DFT results

cubic Al4NiCo3 in No. 229 was studied in MS-B86bl (remark: doubtful), where its cell volume per atom equals 11.6 Å3/atom.
Within PET-OMAD-S+D3(BJ) (machine-learned potential), tetragonal BiOBr (under biaxial strain of -3% in the (001) plane) (remark: doubtful: it relaxed to a cell whose proportions differ from the given one's by over 8%) is found to have a strain-induced change in total energy of 16.09 meV atom⁻¹ and an average in-plane stress (tensile positive) of -4.352 GPa.